Crystal & Symmetry & Theory & Remark & Energy of mixing from Pb2Sn2Se3Te and Pb2Sn2S3Te in the Pmmm structure [meV/atom] \\
\hline
Pb2Sn2SeS2Te & Pmmm & DFT (LDA) & doubtful: it includes the strain energy of another functional's geometry & 11.50 \\
Pb2Sn2Se2STe & Pmmm & DFT (PBEsol) & doubtful: the cell and its end members may not have kept one structure & 0.604 \\